Computed values

## CuI2Br in P2_1/m
PET-MAD-S 1.6 (machine-learned potential) results
energy of formation: -0.4 eV per atom

## Nb2Mo2AlC3 in P63/mmc, W substituting for Mo, 25% W
optB88-vdW results
density of states within about 0.4 eV of the Fermi level: 0.487 states/eV per atom

## BiSF in P3m1
r2SCAN+D3(BJ) results
volume: 20 Å³ per atom

## HfTiSb in P4/nmm, In_Sb, 1 in 8
TM results
density of states within about 0.4 eV of the Fermi level: 0.665 states/eV per atom

## (110) La2AsTe surface in P4/mmm, 15.6 Å film
HSE03 results
remark: doubtful
density of states within about 0.2 eV of the Fermi level: 0.365 states/eV per atom

## AgPd5Al9 in R3
r2SCAN+SOC results
remark: doubtful: it includes the strain energy of another functional's geometry
energy of mixing from Ag2Al3 and Pd2Al3 in the P-3m1 structure: -19.05 meV/atom

## (010) Hf2TiN surface in Immm, 10.2 Å film
TASK results
work function: 2.8 eV

## CaMgP2Se6 in R3
r2SCAN+D3(BJ) results
computed smallest direct gap: 2.508 eV

## CuAlTe2, V_Cu (q = 0) in a sheet, 36-atom cell, from the pure elements
r²SCAN results
defect formation energy: 0.2 eV

## (001) Ti4In2C surface in I4_1/amd, 12.7 Å film
DFT-LDA results
density of states within about 0.2 eV of the Fermi level: 1.034 states/eV per atom

## (0001) Pd3NiSb8 surface in R-3, 11.1 Å film
DFT-LDA results
density of states within about 0.2 eV of the Fermi level: 0.448 states/eV per atom

## CuI3 in P-1, neutral I vacancy (site 1 of 3), 32-atom cell
r2SCAN+D3(BJ)-ATM results
density of states within about 0.4 eV of the Fermi level: 0.562 states/eV per atom